Calculated properties

At the optB88-vdW//rev-vdW-DF2 level, the reaction Si2H6* → SiH3SiH2* + H* on Mo(110) precovered with 10.7 F per nm² (1.12 nm² cell) (remark: the same calculation in rev-vdW-DF2 missed its lab check on clean surfaces' barriers; the layer rearranges into a higher form than its reference, and a lower one may exist; the layer has a lower arrangement that the search missed) shows a reverse Ea relative to isolated adsorbed products of 1.84 eV.
According to rev-vdW-DF2, the reaction RuF* → Ru* + F* on Ru(0001) precovered with 7.9 SiF per nm² (1.02 nm² cell) (remark: this method missed its lab check on clean surfaces' barriers; the layer has a lower arrangement that the search missed; the barrier may be too high, as the path starts above the reactants' lowest state; counts from the reactant's rearranged layer; the top may be too high, as its layer is in a higher form than the reactant's; the search may have missed a lower arrangement of the layer; a lower path, on which other bonds change too, may exist) has a reverse Ea relative to isolated adsorbed products of 1.86 eV and a change in transition-state energy from the clean surface, with both energies relative to the gas of 1.14 eV.
At the r²SCAN+rVV10//rev-vdW-DF2 level, the dissociation of adsorbed CCHCHCHC to adsorbed CHCHCHC and C on the Rh(111) surface with atomic nitrogen preadsorbed at a coverage of 4.0 nm⁻² (1.01 nm² cell) (remark: the same calculation in rev-vdW-DF2 missed its lab check on clean surfaces' barriers; the layer rearranges into a higher form than its reference, and a lower one may exist; the slab's lower magnetic state isn't used) shows a reverse Ea relative to isolated adsorbed products of 0.88 eV.
At the rev-vdW-DF2 level, the reaction Si3H8* + Cl* → SiH3SiH2SiH2* + HCl* on Si-terminated C54-TiSi2(111) precovered with 10.3 Cl per nm² (1.36 nm² cell) (remark: this method missed its lab check on clean surfaces' barriers; the surface itself rearranges; the layer rearranges into a lower form than its reference; an adsorbed state may be short-lived; the layer has a lower arrangement that the search missed; the barrier may be too high, as the path starts above the reactants' lowest state; may include a further rebuilding of the surface) shows a reverse Ea relative to isolated adsorbed products of 2.10 eV.
According to r²SCAN+rVV10//rev-vdW-DF2, the reaction OH* → H* + O* on Si-terminated tetragonal MoSi2(112) precovered with 14.5 O per nm² (1.24 nm² cell) (remark: the same calculation in rev-vdW-DF2 missed its lab check on clean surfaces' barriers; the surface itself rearranges; the layer has a lower arrangement that the search missed; counts from the reactant's rearranged layer; the top may be too high, as its layer is in a higher form than the reactant's; may include a further rebuilding of the surface) has a reverse Ea relative to isolated adsorbed products of 1.47 eV.
At the r²SCAN+rVV10//rev-vdW-DF2 level, the dissociation of adsorbed CH₃ into adsorbed CH₂ and H on Ir(111) with 7.8 preadsorbed CH₃ per nm² (1.03 nm² cell) (remark: the same calculation in rev-vdW-DF2 missed its lab check on clean surfaces' barriers; the layer rearranges into a higher form than its reference, and a lower one may exist; an adsorbed state may be short-lived) shows a reverse Ea relative to isolated adsorbed products of 0.34 eV.